First-principles data

Interstitial K in KPO3 [P21/c] (in the growth that favours it most) was studied in r2SCAN with HSE06 band edges (remark: further charges may be stable), where its defect formation enthalpy with the Fermi energy at midgap equals 0.83 eV.
NbCoAu [I4mm] was studied in r2SCAN + SOC, where its MAE/V equals 0.57 MJ/m³ and its magnetocrystalline energy equals 0.16 meV per magnetic atom.
AgAu4In [C2/m] was studied in DFT (r2SCAN), where its EFG asymmetry parameter η at the In site equals 0.12.
C₁₉H₈AuCl₁₀Tl [P1̄, no. 2] was studied in r2SCAN+rVV10, where its electric field gradient Vzz at Au equals -91.4 ×10²¹ V/m², its EFG asymmetry parameter η at the Au site equals 0.14, its magnitude of the Au quadrupole coupling constant equals 1209 MHz and its highest Au NQR frequency equals 607 MHz.
Within r2SCAN+rVV10 and r2SCAN, zinc indium selenide (ZnIn₂Se₄) [I4̄, no. 82] is found to have a hole polaron effective mass of 0.72 m_0.
Within r2SCAN+rVV10, PtBi2Te [Pnma] is found to have an electric field gradient Vzz at Te of -7.70 ×10²¹ V/m².
Within r2SCAN + SOC, Mn₂RuRh₉ [P4/mmm, no. 123] is found to have an orbital moment μL of Mn for spins parallel to the c axis of 0.021 μ_B and a m_orb(Mn) for M ∥ a of 0.027 μ_B.
Within DFT (r2SCAN), RbTl₂MnI₆ [P1, no. 1] is found to have a magnetic ordering (Curie) temperature of 97 K, a mean-field ordering temperature of 126 K, a TCW of 126 K, a spin-wave stiffness of 152 meV Å² and an Aex of 0.60 pJ/m.
The N_{O} defect in zinc pyroarsenate (Zn₂As₂O₇) [C2/c, no. 15] (frac. coords [0.13, 0.5, 0.77], Wyckoff symbol 8f) was studied in r2SCAN with HSE06 band edges, where its classical energy barrier to non-radiative electron capture by the defect in charge state 0 equals 0.54 eV and its luminescence peak if a centre of charge 0 captures an electron radiatively equals 1.42 eV.
Pt3Ge [I4/mcm] was studied in DFT (r2SCAN), where its lowest plasmon energy ħω_pl equals 23.33 eV and its energy width ΔE of the hyperbolic window equals 0.00 eV.
Within DFT (r2SCAN), the 197Au Mössbauer parameters of Sr₃Ca₂Au [Immm, no. 71] is found to have an Au Mössbauer ΔEQ of 0.57 mm/s, an electric field gradient Vzz at Au of 5.16 ×10²¹ V/m² and an EFG asymmetry parameter η at the Au site of 0.45.
Within r2SCAN + SOC, holes in Y2Zr8O19 [P-4m2] (remark: The holes are so heavy that they may hop rather than move in bands, which the calculation assumes) is found to have a maximum S²σ/τ at 300 K of 3.6 ×10¹⁰ W/(m K² s), a maximum S²σ/τ at 600 K of 9.3 ×10¹⁰ W/(m K² s) and a maximum S²σ/τ at 900 K of 16 ×10¹⁰ W/(m K² s).
Within r2SCAN + SOC, n-type conduction in CaAu₂F₁₂ [C2, no. 5] (remark: The electrons are so heavy that they may hop rather than move in bands, which the calculation assumes) is found to have a maximum S²σ/τ at 300 K of 9.5 ×10¹⁰ W/(m K² s), a maximum S²σ/τ at 600 K of 9.2 ×10¹⁰ W/(m K² s) and a maximum S²σ/τ at 900 K of 7.6 ×10¹⁰ W/(m K² s).
Within HSE06 + SOC, hole transport in CdAl₄As₄S [R3m, no. 160] is found to have a maximum S²σ/τ at 600 K of 15 ×10¹⁰ W/(m K² s) and a maximum S²σ/τ at 900 K of 32 ×10¹⁰ W/(m K² s).
Within DFT (r2SCAN), SrIrZnSn₂ [P4/nmm, no. 129] is found to have a magnitude of the Ir quadrupole coupling constant of 116 MHz and a highest Ir NQR frequency of 58.0 MHz.
Hole transport in zinc sulfide (ZnS) [P3m1, no. 156] was studied in HSE06 + SOC, where its Seebeck coefficient (1e+18 cm⁻³ doping, 900 K) equals 717 μV/K, its Seebeck coefficient (1e+19 cm⁻³ doping, 900 K) equals 519 μV/K and its Seebeck coefficient (1e+20 cm⁻³ doping, 900 K) equals 323 μV/K.
BaSrPdO₃ [C2/m, no. 12] was studied in HSE06 + SOC, where its intrinsic electrical conductivity divided by the relaxation time at 900 K equals 0.00011 ×10¹⁸ per Ω m s.
Within DFT (r2SCAN), the 193Ir Mössbauer parameters of Hf₃Co₂Ir [P4/mmm, no. 123] is found to have an Ir Mössbauer ΔEQ of -2.34 mm/s, an electric field gradient Vzz at Ir of -15.2 ×10²¹ V/m² and an EFG asymmetry parameter η at the Ir site of 0.00.
Within r2SCAN+rVV10, Cu2InGaTe2Se2 [C2] is found to have a Cu root mean square displacement (1D RMSD) at 0 K of 0.053 angstrom, an In root mean square displacement (1D RMSD) at 0 K of 0.042 angstrom, a Ga root mean square displacement (1D RMSD) at 0 K of 0.045 angstrom, a Te root mean square displacement (1D RMSD) at 0 K of 0.039 angstrom and a Se root mean square displacement (1D RMSD) at 0 K of 0.043 angstrom.
GeSb₂Te₄(0001) (R3̄m) contacted by Ta₂Te₃(201̄) (C2/m) was studied in r2SCAN+rVV10 with HSE06 band edges (remark: this method failed a lab check: a barrier's change between two metals on one substrate), where its electron Schottky barrier equals 0.21 eV and its hole Schottky barrier equals -0.08 eV.
Within DFT (r2SCAN), Ca₈Au₂N₃ [C2/m, no. 12] is found to have an electric field gradient Vzz at Au of 5.00 ×10²¹ V/m², an EFG asymmetry parameter η at the Au site of 0.17, a magnitude of the Au quadrupole coupling constant of 66.2 MHz and a highest Au NQR frequency of 33.3 MHz.
Within DFT (r2SCAN), the 193Ir Mössbauer spectrum of CoIrGaAl [P4mm] is found to have an Ir Mössbauer ΔEQ of -0.38 mm/s, an electric field gradient Vzz at Ir of -2.44 ×10²¹ V/m² and an EFG asymmetry parameter η at the Ir site of 0.00.
Within r2SCAN+U+rVV10, Co(CO₃)(O₂) [P1, no. 1] is found to have an opposite-spin valence band edge below the VBM of 0.26 eV and a width of the fully spin-polarized energy window above the CBM of 1.67 eV.
Fr₃LiIrO₄ [C2/c, no. 15] was studied in DFT (r2SCAN), where its magnitude of the Ir quadrupole coupling constant equals 1007 MHz and its highest Ir NQR frequency equals 505 MHz.